First-principles data

a free-standing (111) film of 5 cation layers cut from polar orthorhombic (Pca21) Hf0.5Zr0.5O2, polar axis c, Hf and Zr in alternate planes, with 1 × (O²⁻ added on the positive face and O²⁻ taken off on the negative face) per 45 Å² cell
functional: one-shot HSE06 on r2SCAN+rVV10 orbitals and geometries
remark: not checked against measurements
IE shift vs. bare film (from bulk Ev, avg. of both faces): -1.14 eV